First-principles data

Task: estimate the DD-PBE0 on HSE06 geometries result for magnesium-site mercury in MgO (charge +2, spin 1, about Oh symmetry, nucleus: Mg with 6 O at 2.05 to 2.16 Å, 3.05 Å from the atom with the most spin, mean of 12 alike) (remark: the isotropic part lacks core polarization).
Answer: ²⁵Mg isotropic hyperfine coupling constant 0.56 MHz and axial component b of the ²⁵Mg hyperfine tensor (A_∥ = A_iso + 2b) -0.06 MHz

Q: What does HSE06 hybrid DFT give for a germanium–zirconium defect pair (Ge_Al–Zr_Al) in AlN (charge +1, spin 1/2, about Cs symmetry, nucleus: N with 3 Al at 1.84 to 1.88 Å and 1 Zr at 2.14 Å, 2.14 Å from the atom with the most spin) (remark: this charge is never the stable one)?
A: The smallest-magnitude principal value of the ¹⁴N hyperfine tensor is -1.32 MHz, the ¹⁴N principal hyperfine coupling constant (middle by magnitude) is -1.57 MHz, the ¹⁴N HFC tensor principal value of greatest magnitude is 4.69 MHz and the part of the ¹⁴N hyperfine constant a_iso due to core-electron spin polarization is -1.09 MHz.

Q: What does r2SCAN meta-GGA give for a Ga atom (bonded to 5 O at 1.86 to 2.15 Å) in amorphous InGaZnO_x (In/Ga/Zn molar ratio 1/4/1) (pristine, quenched model 4) (remark: such values missed their lab check; a learned potential made the glass)?
A: The ⁷¹Ga quadrupolar coupling constant C_Q is 20.2 MHz and the η (EFG) is 0.66.

Task: estimate the rev-vdW-DF2 result for an ordered monolayer of the phosphonic acid C7H9O3P (R-PO(OH)2 → RPO3H* + H*, R = benzyl, H* on a surface anion) on pristine m-HfO₂(-111) (4.58 molecules/nm², 2 per cell) (remark: this kind of calculation missed its lab check; such tilts were far too large; a proton has passed between the heads, so the equation gives their average form).
Answer: average angle between the molecular tails and the surface normal 17.5 deg

Q: What does HSE06 ΔSCF on r2SCAN+rVV10 geometries give for a surface Si atom (bonded to 3 N, and to O of the adsorbate; 0.3 Å above the adsorbate-free surface's top heavy atom; one of 2 alike) beside reacted acetic acid (split into C2H3O2 (on Si) and H (on N)) on bare β-Si3N4(10-10) (coverage 0.76 per nm²) (remark: its lab check passed, but had no case like this; other products may be lower)?
A: The Si 2p3/2 core ionization energy (relative to the vacuum level of the surface with no adsorbate, calibrated using one experimental peak) is 108.46 eV and the Si 2p3/2 core-level shift with respect to the substrate line is 1.02 eV.

Q: What does HSE06 hybrid DFT give for a beryllium–indium defect pair (Be_Ga–In_Ga) in β-Ga₂O₃ (charge 0, spin 1/2, on the Ga site with 4 O at a mean 1.84 Å and the Ga site with 6 O at a mean 2.00 Å, about C1 symmetry, nucleus: O with 1 Be at 1.84 Å, 1 Ga at 2.10 Å and 1 In at 2.22 Å, with the most spin)?
A: The site-projected net spin of p character (PAW sphere) is 0.707 electrons.

Task: estimate the r2SCAN meta-GGA result for Ar at the coincidence heterointerface formed by Ta-terminated trigonal Ta₂N(0001) and Cu(111) (solute replacing Cu, d = 3.3 Å from the interface plane, solute density 1/0.72 nm⁻², coincidence cell 13:9, twist 13.9°, ε(Ta₂N) = -1.2%, -1.2%) (remark: not checked against measurements; an idealized interface, with no sites tried inside the Ta2N).
Answer: solute segregation energy, referenced to a substitutional site in bulk Cu (negative values favour segregation) 0.01 eV

Task: estimate the PBEsol on HSE06 geometries result for N on O's site next to N on O's site in InGaZnO4 [P2/m] (Ga and Zn ordered in rows, charge +1, spin 1/2, on the O site with 2 Ga and 2 Zn at a mean 1.99 Å and the O site with 2 Ga and 2 Zn at a mean 1.99 Å, about C2h symmetry, nucleus: In with 6 O at 2.17 to 2.22 Å, 5.34 Å from the atom with the most spin, mean of 4 alike) (remark: the isotropic part lacks core polarization).
Answer: indium-115 isotropic HFC constant 4.17 MHz and ¹¹⁵In dipolar hyperfine coupling T (A∥ = A_iso + 2T) 0.26 MHz